PdNi$_5$ (10-10) [P-62m] (11.3 Å film) was studied in DFT (r2SCAN) (remark: doubtful: it includes the strain energy of another functional's geometry), where its surface formation energy equals 2.22 J/m². Within DFT-LDA, a 2D slab of SbSe$_2$ [P-3m1] (2 layers) is found to have a calculated band-gap energy of 0.00 eV. ZnAl (100) [P4/nmm] (12.7 Å film) was studied in rMGGAC, where its near-Fermi-level density of states (DOS, window half-width ≈ 0.2 eV) equals 0.354 states/eV per atom. Within optB88-vdW, the neutral point defect Ge$_\text{Pt}$ (site 2 of 2) in Ba$_2$Pt$_6$SnGe [C2/m] (30-atom cell, from the pure elements) (remark: doubtful: it includes the strain energy of another functional's geometry) is found to have an E$_{form}$ of 0.97 eV. The neutral point defect Nb$_\text{Rh}$ in Nb$_6$RhAu [Pm-3] (32-atom cell, from the pure elements) was studied in DFT (r2SCAN), where its E$_{form}$ equals 0.94 eV. Within mBJ, the point defect Zn$_\text{Mg}$ (site 2 of 3) in Mg$_3$Cd$_3$Se$_2$Te$_4$ [P3m1] (1 in 9) is found to have a calculated largest gap near E$_F$ of 1.948 eV and a calculated occupied-unoccupied gap of 1.948 eV. Within r²SCAN+rVV10, BeCN$_2$ [I-4m2] is found to have a ΔE$_f$ of -0.59 eV per atom. PbCd$_2$SeTe$_2$ (010) [Cm] (4.5 Å film) was studied in hybrid DFT (HSE06), where its calculated lowest direct bandgap equals 2.598 eV. The neutral point defect v$_\text{Cu}$ (next to 6 Al and 6 Cu) in Pt$_2$Cu$_3$Al$_2$ [R3m] (28-atom cell) was studied in DFT (PBEsol), where its near-Fermi-level density of states (DOS, window half-width ≈ 0.4 eV) equals 0.440 states/eV per atom. The point defect As$_\text{Ge}$ in ordered Ge$_{0.25}$Si$_{0.75}$ [Pmm2] (1 in 8) was studied in WC, where its calculated occupied-unoccupied gap equals 0.000 eV. The point defect Zn$_\text{Ge}$ in Co$_6$SiGe$_2$ [P-62m] (1 in 6) was studied in DFT (PBEsol), where its near-Fermi-level density of states (DOS, window half-width ≈ 0.4 eV) equals 1.263 states/eV per atom, its spin polarisation in the vicinity of the Fermi level equals -51.02 % and its largest single-site spin moment (m$_{max}$) equals 1.036 μ_B. Within DFT (PBEsol), Rb$_2$GeBr$_2$I$_2$ (001) [I4/mmm] (9.1 Å film) is found to have a calculated lowest direct bandgap of 1.040 eV. P substituting for C in TiSiC2 [P-4m2] (6.25% P) was studied in DFT-LDA (remark: doubtful), where its M$_{tot}$ per cell equals 0.005 μ_B and its largest single-site spin moment (m$_{max}$) equals 0.001 μ_B. MgZrRh (001) [Pnma] (12.2 Å film) was studied in DFT (r2SCAN), where its workfunction equals 3.44 eV. Within DFT (r2SCAN), Y$_3$NbO$_7$ [C222$_1$] is found to have a V/N of 13.3 Å³ per atom. The (001) surface of ThPt2 [I4/mmm] (21.5 Å film) was studied in DFT (r2SCAN), where its workfunction equals 3.57 eV. Within DFT (r2SCAN), HfNb2TiO8 [Pmm2] is found to have a near-Fermi-level density of states (DOS, window half-width ≈ 0.4 eV) of 0.272 states/eV per atom. Within rSCAN, the neutral point defect v$_\text{Si}$ (site 3 of 7) in Sn$_8$Si$_7$C [P1] (32-atom cell) is found to have a near-Fermi-level density of states (DOS, window half-width ≈ 0.4 eV) of 0.183 states/eV per atom. Within HISS, TiNb$_2$Ru$_3$ (10-10) [P-3m1] (15.2 Å film) (remark: doubtful: it includes the strain energy of another functional's geometry) is found to have a surface formation energy of 2.66 J/m². Within DFT (PBEsol), the (001) surface of Sr3SiO [Pnma] (3.5 Å film) is found to have an electron affinity χ of 2.41 eV. Within DFT (r2SCAN), the (101) surface of CaNi2Cu4 [I4/mmm] (11.3 Å film) is found to have a surface formation energy of 1.71 J/m². The point defect As$_\text{N}$ in Ba$_2$PdCuN [P4/mmm] (1 in 6) was studied in r²SCAN+SOC, where its substitutional energy equals 0.19 eV. Sc$_3$BiTe$_2$ [I4/mmm] was studied in TM, where its calculated band-gap energy equals 0.00 eV. HfTa5C5 [C2/m] was studied in DFT (PBEsol), where its near-Fermi-level density of states (DOS, window half-width ≈ 0.4 eV) equals 0.329 states/eV per atom.